crystal, case, theory, remark, segregation energy from a substitutional site in bulk CoSi (negative if bound) (most stable site) [eV]
Cu substituting for Si at the B20 CoSi(001)/O-terminated α-quartz SiO₂(0001) coincidence interface, "1.54 nm² of interface per solute atom, surface cell ratio 8:7, relative rotation 0°, residual SiO₂ strain 2.9% / 1.8%", GGA-PBEsol, "not checked against measurements; an idealized interface, with no sites tried inside the SiO2; the partner has distorted; the host has moments that may be an artifact; the interface was relaxed in a higher electronic state", -0.78